r2SCAN+rVV10 run on bare alpha-Al2O3(0001), etch step *AlCl + HCl(g) → *AlCl-Cl + H (on 1 O) (HCl splitting its H-Cl bond; once the site has reacted with 1 HCl), simulation cell with a 1.37 nm² cross-section parallel to the surface finished: d(Al–Cl) of the new bond in the product = 2.32 Å
HSE06 run on B-Ta2O5 (C2/c), Ce on Ta's site (remark: not checked against measurements) finished: highest stable defect charge state = 1 e, lowest stable charge state q = -2 e
PBE0-D3(BJ) run on gaseous MoCl5(OMe) finished: total dipole moment = 3.79 D, energy of the highest occupied molecular orbital = -8.68 eV, calculated frontier orbital energy gap = 3.28 eV, ZPE = 128.8 kJ mol⁻¹, entropy at 298 K and standard pressure = 462 J/(mol K), harmonic vibrational frequency of the most intense IR band = 384 cm^-1
r2SCAN run on Si vacancy near the pseudomorphic Si0.5Ge0.5/Si(001) interface, depth in Si0.5Ge0.5 = 2.1 Å relative to interface 1, first-shell neighbours 2×Ge, 2×Si (remark: one site in one model; a nearby site is lower; a lower state of another sort isn't counted; the same calculation in HSE06 missed its lab check) finished: 0/-1 CTL relative to the Si0.5Ge0.5 VBM = 0.11 eV
optB88-vdW//rev-vdW-DF2 run on cleavage of Ir(CH2CHCH2)(CO)* into Ir(CH2CHCH2)* and CO* on IrSi(011) terminated by Si (axis convention b < a < c) (remark: this method puts whole depositions too far uphill) finished: ΔE_rxn (species adsorbed separately) = 0.25 eV
r2SCAN+rVV10 run on wurtzite Al0.67Sc0.33N(0001) capacitor with short-circuited Cu(111) electrodes, 8-cation-layer monodomain film, zigzag-chain ordering of the minority cation, abrupt interfaces, face-centered cubic copper strained to match (remark: the same calculation in HSE06 missed its lab check) finished: n-type Schottky barrier with polarisation pointing away from the interface = 1.67 eV, electron SBH at the interface on the head side of the polarization vector = 1.39 eV, EF − EV at the interface that the polarisation points away from = 1.57 eV, hole SBH at the interface on the head side of the polarization vector = 1.85 eV
r2SCAN+rVV10 run on (2,4-dimethylpentadienyl)(ethylcyclopentadienyl)ruthenium adsorbed on Ru(0001), with a quarter layer of O in hcp hollows (2×2), undissociated, 0.99 molecules/nm² finished: slab deformation energy = 0.08 eV, E_def(adsorbate) = 0.92 eV, interaction energy between the deformed adsorbate and the deformed surface = -2.54 eV, change in nonlocal dispersion energy on adsorption = -1.03 eV
HSE06 (as a correction to r2SCAN forces) run on α-gallium(III) oxide finished: unit-cell parameter a = 4.986 Å, c-axis length = 13.454 Å [lab value: a = 4.982, c = 13.439 Å (corundum)]
optB88-vdW//r2SCAN+rVV10 run on amorphous SiO2 with 4.1 OH per nm², reaction C6H15OSi* + H* → C6H16OSi at a full inhibitor layer of (tert-butyl)(dimethylamino)dimethylsilane (bound by SiMe2(tBu)(NMe2) + H* → SiC6H15* + C2H7N; 2.1 per nm²), 1.45 nm² cell (remark: r2SCAN+rVV10 missed its lab check on layers' densities and losses; one patch of a glass that a learned potential made; the slab has a lower form) finished: overall reaction energy to the desorbed, non-interacting products = 2.57 eV
CCSD(T)//ωB97X-D3(BJ) run on gas-phase electron-impact dissociative ionization GeH2Cl2 + e⁻ → H⁺ + GeHCl2 + 2e⁻ (remark: not checked against measurements) finished: Eth (thermochemical, 0 K) = 17.08 eV
HSE06 run on interstitial H near the interfaces of ZrO2 over SiO2 on Si(001), 1.7 Å into the amorphous SiO2 from interface 1, the upper (001) face of Si against SiO2, bonded to 1 O at charge +1, bonded to 1 Si at charge -1 (remark: one site in one model) finished: net magnetic moment (spin only) in charge state +1 = 0.00 μ_B, shortest bond distance from the H atom, to a neighbouring O, charge state +1 = 0.994 Å, net atomic charge on the H atom from IAO population analysis, charge state +1 = 0.39 e
PBEsol ΔSCF on r2SCAN+rVV10 geometries run on Si-terminated bare CoSi2(111) surface (outermost trilayer Si-Co-Si), Si atom (in SiH3; bonded to 3 H, and to Co and Si of the surface) of reacted Si2H6 (split into SiH3 (on Co) and SiH3 (on Co and Si)), surface coverage 0.91 nm⁻² (remark: not checked against measurements; other products may be lower) finished: vacuum-referenced Si 2p3/2 binding-energy shift (work function of the adsorbate-free surface added) vs. gas-phase Si2H6 (Si bonded to 3 H and Si) = -1.47 eV
LAK on r2SCAN geometries run on amorphous Ga-Zn oxide (Ga:Zn = 1:5), O atom (bonded to 1 Ga and 2 Zn; 3.10 Å from the defect) at an O vacancy (charge 0; the missing O was bonded to 1 Ga and 2 Zn; nearest metals Ga at 1.6 Å, Zn at 1.7 Å, Zn at 2.4 Å, Zn at 2.8 Å and Zn at 2.8 Å) (remark: such values missed their lab check; a learned potential made the glass) finished: ¹⁷O quadrupole coupling constant (C_Q) = -3.98 MHz
PBEsol ΔSCF on r2SCAN+rVV10 geometries run on pristine iridium (111) substrate, C atom (bonded to H and 2 C, and to Ir of the surface; C-C 1.48 to 1.52 Å, C-surface Ir 2.12 Å; one of 3 alike) of intact adsorbed CpH, surface coverage 0.98 nm⁻² (remark: not checked against measurements) finished: core-level C 1s binding-energy shift (relative to C bonded to H and 2 C in gaseous CpH, 1.35 and 1.46 Å from its heavy neighbours, after adding the adsorbate-free surface's work function) = -0.98 eV
r2SCAN+rVV10 run on rock salt AlN with Lu on 8.33% of the cation sites, stress-free, one quasi-random Al44Lu4N48 cell finished: effective coordination number of aluminum = 5.9, mean bond length around Al = 2.037 Å, effective coordination number of lutetium = 6.0, mean bond length around Lu = 2.195 Å, effective coordination number of nitrogen = 5.8, mean bond length around N = 2.046 Å
PBEsol run on Σ43 (335)[1-10] symmetric tilt grain boundary in CsCl-type RhAl (remark: not checked against measurements) finished: grain boundary energy = 1.420 J/m2